Calculated properties

PBEsol gives Cd2Zn2Se2TeS in P3m1 a lattice constant a of 4.156 Å, a unit-cell parameter c of 13.71 Å, a volumetric mass density of 5.448 g/cm3 and a mean NN distance of 2.488 Å.